Formula; Space group; Case; Method; Result
orthorhombic LaAcPtGe; Amm2, orthorhombic; -; DFT (r2SCAN); total magnetic moment per atom 0.0 μB/atom
PdAg2S; Cmcm; -; DFT (r2SCAN); formation energy -0.2 eV atom⁻¹
weberite calcium pyroantimonate; -; -; DFT (r2SCAN); total magnetic moment per atom 0.0 μB/atom
tetragonal CsPt5GaTe2; P4/mmm, tetragonal; -; r²SCAN+rVV10; total magnetic moment per atom 0.0 μB/atom
AlP, doped with 10^16.4 cm⁻³ Ge, grown at 550 °C with anion share 0 and 10^−3.5 bar of hydrogen, annealed at 350 °C; -; -; our DFT code (r²SCAN); "log10 of the free hole concentration p in cm⁻³ 11.98; log10 of the compensating charge concentration in cm⁻³ 14.31; log₁₀(solubility/cm⁻³) 16.25; supersaturation (μ − μ_sat) 0.0368 eV"
orthorhombic La3Au4Ge4; Immm, orthorhombic; -; DFT (PBEsol); "mass density 10.27 g/cm3; electronic DOS g(EF) 0.37 per eV per atom"
orthorhombic Cd4Te3S; Pmm2, orthorhombic; -; r²SCAN+rVV10; cell volume per atom 32 Å³/atom
(0001) hexagonal CsHf2N3 surface; P6_3/mmc, hexagonal; -; r²SCAN+rVV10; surface energy γ 0.4 J/m^2
MgTa2O6; P-31m; -; DFT (r2SCAN); formation energy -3.0 eV atom⁻¹
rhombohedral SrUN2; R-3m, rhombohedral; -; DFT (r2SCAN); "mass density 8.84 g/cm3; E_hull (compound itself excluded from the hull) 14 meV atom⁻¹; cohesive energy of the solid 5.61 eV atom⁻¹; electronic DOS g(EF) 0.54 per eV per atom"
HfO2: the (−111) surface of monoclinic HfO2 with 3 F, 1 O and 2 H added, structure 0c881d; -; -; DFT (r2SCAN); energy relative to the initial configuration -1.34 eV
ErCo2B2; I4/mmm; -; DFT (r2SCAN); "mass density 8.95 g/cm3; E_hull (compound itself excluded from the hull) -39 meV atom⁻¹; electronic DOS g(EF) 0.30 per eV per atom"
Ge: germanium with 1 B, 1 Sn and 2 H added, and 3 Ge removed, in charge state −1, structure 918fa0; -; -; our DFT code (PBEsol); energy relative to the initial configuration -0.01 eV
tetragonal GaNbTe; P4/nmm, tetragonal; -; DFT (r2SCAN); cell volume per atom 22 Å³/atom
monoclinic PbMgI4; C2/m, monoclinic; -; an optimally tuned hybrid (PBE-based); "tuned short-range exact-exchange mixing parameter 40.3 %; spread Ω of the Wannier function used in the optimal tuning 3.54 Å²"
CsBaInSe3; Cmcm; -; r²SCAN+rVV10; formation energy -1.5 eV atom⁻¹
monoclinic BeGa2I4; P2_1, monoclinic; -; r²SCAN+rVV10; "hole effective mass in the heaviest direction 2.37 m0; vertical energy spacing from the valence band edge to the next band below 0.30 eV; smallest vertical gap to the next band up among states near the conduction band edge 0.18 eV; closest approach in energy of the top valence band to the next lower band around the VBM 0.14 eV; energy of the lowest opposite-spin conduction state above the conduction band minimum 0.00 eV; magnitude of the exchange splitting of the valence band edge 0.00 eV"
rhombohedral CaHgO2; R-3m, rhombohedral; -; QSGW with the vertex; "quasiparticle band gap from QSGW including vertex corrections 5.26 eV; smallest direct gap in vertex-corrected quasiparticle self-consistent GW 5.74 eV"
20 nm of Si with 4×10²⁰ cm⁻³ P on 1×10¹⁸ cm⁻³ B, after 0.0015 s at 1155 °C; -; -; VASP (LDA); "junction shift due to drive-in 2.49 nm; sheet resistance Rsq 257 Ω/sq; junction abruptness 0.432 nm/decade; active surface dopant concentration Ns 30.9 10¹⁹ cm⁻³"
cubic BaCaRh4; F-43m, cubic; -; DFT (PBE); "mass density 8.41 g/cm3; cohesive energy of the solid 4.66 eV atom⁻¹; electronic DOS g(EF) 1.49 per eV per atom"
CaSbO2I; P21/m; -; DFT (r2SCAN); clamped-ion permittivity ε∞ computed with the r2SCAN functional 4.43
H in Pd (100 ppm vacancies, 25°C); -; -; DFT (PBE); "Em 0.251 eV; binding energy of the trapping center 0.150 eV"
orthorhombic perovskite gadolinium orthogallate; -; -; DFT (r2SCAN); total magnetic moment per atom 0.0 μB/atom
orthorhombic Hf4CS; Pnma, orthorhombic; -; DFT (r2SCAN); cell volume per atom 18 Å³/atom
tetragonal gold(I) iodide (AuI); P4_2/ncm, tetragonal; -; hybrid DFT (HSE06); computed band gap 2.2 eV
(1 1 0) CsCl-type LaCd surface; Pm-3m, cubic; -; DFT (PBE); electron work function 3.2 eV
orthorhombic BaCaPb; Pnma, orthorhombic; -; hybrid DFT (HSE06); computed band gap 0.6 eV
monoclinic potassium metathiosilicate (K2SiS3); C2/m, monoclinic; -; hybrid DFT (HSE06); computed direct gap Eg^dir 3.87 eV
Si-doped AlGaN (30% Al, [Si] = 10^17.85 cm⁻³) grown at 900 °C with Δμ(N) = −1 eV; -; -; VASP (PBEsol, Makov-Payne); "base-10 logarithm of the conduction-band electron density in cm⁻³ 17.69; log10 of the cation vacancy concentration in cm⁻³, including vacancies in complexes 2.567; donor chemical potential relative to saturation -0.890 eV"
cubic WSI; F-43m, cubic; -; HSE06+D3; total magnetic moment per atom 0.0 μB/atom
Ca3SiO; Pm-3m; (211) surface; DFT (r2SCAN); surface energy γ 1.1 J/m^2
AgGaSnS4; I-4; (100) surface; band alignment in G0W0 (on r²SCAN's bands); "ionization energy (G0W0) 7.52 eV; E_vac − E_CBM (G0W0, most stable face) 4.71 eV"